Within LDA, the (110) surface of α-MoSi2 (I4/mmm) (13.5 Å film) is found to have a density of states at the Fermi level of 0.324 states/eV per atom.
Cd replacing In (Cd_{In}) in Al1 As3 Ga1 In1 (Pmm2) (1 in 4) was studied in PBEsol, where its lattice constant a equals 4.037 Å, its lattice constant b equals 12.35 Å, its lattice constant c equals 5.871 Å, its mean distance from the doped site to its 4 nearest neighbours equals 2.602 Å and its change in volume per atom equals -0.347 %.
ordered HfSn0.5Si0.5O4 (I-4m2) was studied in PBEsol, where its electron effective mass equals 0.54 electron masses.
The (001) face of CrB-type NiB (4.5 Å film) was studied in PBEsol, where its density of states within about 0.2 eV of the Fermi level equals 0.286 states/eV per atom.
Within r2SCAN, the neutral Sb vacancy (V_{Sb}) (4-fold site) in Ag1 La1 Sb2 (P4/nmm) (32-atom cell, from the pure elements) is found to have a formation energy of 2.09 eV.
PtNiSn2 (Pnnm) was studied in PBE, where its formation energy equals -0.42 eV per atom.
Within PBEsol, the (010) face of beta-LiAsSe2 (8.1 Å film) is found to have an electron affinity of 4.63 eV.
Within PBE, Br1 Cl3 H4 Sr4 (I4mm) is found to have a volume of 20.6 Å³ per atom.
Within MACE-MPA-0 (machine-learned potential), Sn5Sb (Cm) is found to have a lowest optical phonon at the zone centre (negative if imaginary) of 28.65 cm⁻¹.
Measurements on SnO2 (P42/mnm) find an ionisation energy of 8.6 eV. Within HSE06@PBE, the (001) face of rutile SnO2 (P42/mnm) (6.4 Å film) is found to have an ionization energy of 8.35 eV.
The neutral Mg vacancy (V_{Mg}) in H2 Mg1 Mo1 O5 (P-1) (36-atom cell, from the pure elements) was studied in RPBE (remark: doubtful: it includes the strain energy of another functional's geometry), where its formation energy equals 8.55 eV.
AgCu3O2 (R-3m) was studied in PBEsol+U+D3, where its bulk modulus equals 99 GPa.
Within optB88-vdW, a (11-20) film of AlBN2 (about 7 Å thick ({110} on the underlying cubic axes), with Sc for the outermost Al) (remark: doubtful) is found to have an electron affinity of 1.95 eV.
The neutral S vacancy (V_{S}) (next to 1 Cd and 3 Mg) in ordered Mg0.5Cd0.5S (P3m1) (36-atom cell, from the pure elements) was studied in r2SCAN, where its formation energy equals 4.04 eV.
Within PBEsol, the (10-10) face of Al1 Co1 (R-3m) (6.2 Å film) is found to have a surface energy of 1.71 J/m².
Within PBEsol, a neutral Te interstitial in TeSe5 (P1) (30-atom cell) is found to have a largest shift of a host atom of 2.605 Å.
The (100) face of ordered InSe0.5S0.5 (Pmn21) (6.1 Å film) was studied in PBE0@PBE (remark: doubtful: the step to a band edge, which was taken from another method's bands, may not hold here), where its theoretical smallest direct gap equals 2.211 eV.
In2Ga2S3Se (Pm) was studied in PBEsol (remark: doubtful), where its hole mass (harmonic mean over directions) equals 0.557 m_e.
Within PBE, ZrRuNiSi2 (I-4m2) is found to have a formation energy of -0.79 eV per atom.
Pb replacing Al (Pb_{Al}) in Al3 Co1 (Pm-3m) (1 in 24) was studied in r2SCAN+rVV10 (remark: doubtful: it includes the strain energy of another functional's geometry), where its substitution energy equals 2.98 eV.
Within r2SCAN, Hf1 N3 Ti2 (P-3m1) is found to have a lattice constant a of 3.083 Å and a lattice constant c of 7.466 Å.
Experiment gives bulk MgCl2 (R-3m) a band gap of 9.2 eV. Within rSCAN, a 2D sheet of beta-MgCl2 (2 layers) is found to have a theoretical smallest direct gap of 6.740 eV.
Within PBEsol, the (001) face of B33 HfNi (Cmcm) (12.0 Å film) is found to have a density of states within about 0.2 eV of the Fermi level of 0.768 states/eV per atom.
A (100)-oriented slab of Cl4 H2 Mg3 (about 7 Å thick (on the ordered crystal's own axes)) was studied in PBEsol, where its theoretical band gap equals 4.40 eV.
Within r2SCAN, a (010)-oriented slab of Co1 Ni1 Si2 (about 12 Å thick (on the ordered crystal's own axes), with Ru for the outermost Co) is found to have a work function of 4.17 eV.
Within PBE, the (110) face of Mo1 Ni1 Si1 (F-43m) (7.9 Å film) is found to have a work function of 4.68 eV.
ordered W0.5Mo0.5STe (P-6m2) (under -1.6% of biaxial strain in the (0001) plane (on the ordered crystal's own axes)) was studied in LDA, where its theoretical gap between filled and empty levels equals 0.000 eV.
Within PBEsol+D3(BJ), Bi1 Sb1 Se2 Te1 (R3m) is found to have a hole mass (harmonic mean over directions) of 0.116 m_e.
Within HSE06@PBE, W2Mo2S7Se (Cm) is found to have a theoretical widest gap near the Fermi level of 1.318 eV and a theoretical gap between filled and empty levels of 1.318 eV.
Within WC, a (001)-oriented slab of Te (about 10 Å thick, with S for the outermost Te) is found to have a theoretical band gap of 0.00 eV.
The (001) surface of anatase HfO2 (I41/amd) (5.3 Å film) was studied in HSE06, where its ionization energy equals 6.89 eV.
Sn substituting for Sb (13-fold site) in Co3Ag3Sb2 (P4mm) (25% Sn) was studied in r2SCAN, where its density of states within about 0.4 eV of the Fermi level equals 0.544 states/eV per atom, its spin polarisation near the Fermi level equals -49.14 %, its net spin moment of the cell equals 9.538 μB and its largest spin moment on one atom equals 2.036 μB.